First-principles data

AuNbS$_{2}$ in P6$_{3}$/mmc, nonmagnetic calculation | r2SCAN+rVV10 | calculated density: 7.93 g cm⁻³ | E$_{coh}$: 5.14 eV/atom | total density of states (TDOS) at E$_{F}$: 0.055 per eV per atom
Ni$_{5}$Si in Cmmm | r2SCAN+DMFT at 600 K with a fixed double counting, paramagnetic | paramagnetic DMFT band gap: 0.0 eV | largest DMFT instantaneous on-site magnetic moment (z component): 0.99 Bohr magnetons | maximum persistent local magnetic moment along one axis in the paramagnetic state (DMFT): 0.13 Bohr magnetons
Cs4Cu5ZnHf2F24 in C2/m | r2SCAN+U | K$_{0}$: 40 GPa
Ga$_{2}$SnO$_{3}$ in R$\bar{3}$ | r2SCAN+rVV10 | E$_{f}$: -1.62 eV/atom
Cu$_{2}$NiV$_{2}$O$_{8}$ in C2/m | r2SCAN+U | rigidity modulus: 50 GPa | elastic modulus (E): 130 GPa
B$_{4}$N$_{4}$Se$_{3}$ in P2 | diffusion Monte Carlo on cohesion (with LDA's fixed nodes, against r2SCAN) | change in cohesive energy on going from DFT to diffusion QMC: -0.03 eV/atom
Zr$_{4}$PtGa$_{3}$(114) surface in Imm2 | r2SCAN | specific surface energy: 1.79 J/m2
Ag2ScInTe4 in I-4 | r2SCANh | E$_{f}$: -0.63 eV/atom
ZrNbMn4 in R3m | r2SCAN | calculated density: 7.10 g cm⁻³ | energy relative to the most stable decomposition products: 48 meV per atom | E$_{coh}$: 4.23 eV/atom | total density of states (TDOS) at E$_{F}$: 0.68 per eV per atom
Nb$_{3}$C$_{2}$Sb in P6$_{3}$/mmc | r2SCAN | net magnetic moment μ: 0.00 μB per atom
NbIn$_{2}$Sn in P$\bar{1}$, nonmagnetic calculation | r2SCAN | volume per atom: 23.5 A^3/atom
MgMnNi₄(311) slab in F4̄3m | r2SCAN | specific surface energy: 1.95 J/m2
Mg5SiSb2 in I-4m2 | r2SCAN | E$_{f}$: -0.38 eV/atom
CuHgO$_{2}$ in P2$_{1}$/c | r2SCAN+rVV10 | net magnetic moment μ: 0.00 μB per atom
Ge3Se4 in Pm | r2SCAN+rVV10 | computed lowest direct bandgap: 0.36 eV
MgAuSb in F$\bar{4}$3m | r2SCAN+rVV10 | net magnetic moment μ: 0.00 μB per atom
AuZn$_{2}$Bi in P2$_{1}$/m, nonmagnetic calculation | r2SCAN+rVV10 | E$_{f}$: -0.10 eV/atom
NaAuHfO3 in C2/m | r2SCAN | calculated density: 8.37 g cm⁻³ | energy relative to the most stable decomposition products: 72 meV per atom | E$_{coh}$: 5.58 eV/atom
Ba$_{3}$Ir$_{2}$O$_{9}$ in R$\bar{3}$c | r2SCAN | highest magnetic moment on any atom: 0.95 Bohr magnetons | J$_{s}$: 0.00 T | FM stabilisation energy against the most favourable competing order: -80 meV per magnetic atom
Li$_{8}$AsCl$_{5}$ in P$\bar{6}$m2 | r2SCAN+rVV10 | K$_{0}$: 30 GPa
Al$_{4}$GeO$_{8}$ in C2/m | HSE06 | E (HSE06): 275 GPa | shear modulus (HSE06): 109 GPa | B: 194 GPa
CsCuTeS$_{3}$ in P2$_{1}$3 | r2SCAN+rVV10 | computed lowest direct bandgap: 1.92 eV
Ag$_{4}$ZnS$_{3}$ in P1 | r2SCAN+rVV10 | calculated density: 6.51 g cm⁻³ | energy relative to the most stable decomposition products: 68 meV per atom | E$_{coh}$: 3.21 eV/atom
HfSbSiSe$_{6}$ in P$\bar{1}$ | r2SCAN+rVV10 | E$_{f}$: -0.70 eV/atom
RbAgFeF$_{6}$ in Imma | r2SCAN+U | highest magnetic moment on any atom: 4.00 Bohr magnetons | J$_{s}$: 0.00 T | FM stabilisation energy against the most favourable competing order: -104.7 meV per magnetic atom
LiAl$_{2}$PN$_{4}$ in I$\bar{4}$2m | r2SCAN | calculated density: 3.13 g cm⁻³ | E$_{coh}$: 5.21 eV/atom
Y$_{4}$InN$_{5}$ in R$\bar{3}$m | r2SCAN+rVV10 | computed lowest direct bandgap: 1.53 eV
Cu$_{3}$SiO$_{4}$ in I$\bar{4}$2m | r2SCAN+U | computed E$_{gap}$: 0.36 eV
Mg$_{2}$MnSnO$_{6}$ in Ibca | r2SCAN+U+rVV10 | volume per atom: 10.6 A^3/atom
Bi$_{2}$NiO$_{5}$ in P2$_{1}$/c | r2SCAN+U+rVV10 (remark: the magnetic order is undecided) | highest magnetic moment on any atom: 1.67 Bohr magnetons | J$_{s}$: 0.21 T | FM stabilisation energy against the most favourable competing order: 0.0 meV per magnetic atom
AlSi$_{3}$C$_{3}$N(0001) surface in P3m1 | r2SCAN (remark: may be polar) | specific surface energy: 3.77 J/m2
CaIn$_{2}$TiO$_{6}$ in R3 | r2SCAN | calculated density: 5.63 g cm⁻³ | energy relative to the most stable decomposition products: 88 meV per atom | E$_{coh}$: 5.42 eV/atom